HSE06 predicts that tellurium on the sulfur site in 1T-hafnium(IV) sulfide has a d_min(Te–S), q = +4 of 2.42 Å, an off-centre displacement of the Te atom at charge +4 of 1.30 Å, a d_min(Te–Hf), q = 0 of 2.85 Å and an off-centre displacement of the Te atom at charge 0 of 0.37 Å.